First-principles data

According to transition-state theory on optB88-vdW//r²SCAN+rVV10 (no better than guessing on published processes), the initial uptake of tricarbonyl(2,3-dimethylbutadiene)ruthenium after the inhibitor acetylacetone (enol) (100 Pa; a full layer wherever it stays) on bare TiN(100) versus amorphous Si3N4 with 4.3 NH2 and 4.3 NH per nm² (precursor at 10 Pa) (remark: r2SCAN+rVV10 missed its lab check on sticking probabilities; first steps on ideal surfaces, not a film's selectivity; one patch of a glass that a learned potential made; the slab has a lower form; this approach missed its lab check on selectivity; uptake on TiN(100) may be too low) has a log10 of the uptake rate on TiN(100) over that on Si3N4 (150 °C) of -30.8, a log10 of the uptake rate on TiN(100) over that on Si3N4 (250 °C) of -25.4 and a log10 of the uptake rate on TiN(100) over that on Si3N4 (350 °C) of -21.7.